Computed values

LaAuAl [Pnma], (001) surface, ending in La over AuAl / DFT (r2SCAN) / tensile surface stress averaged over directions 0.3 N/m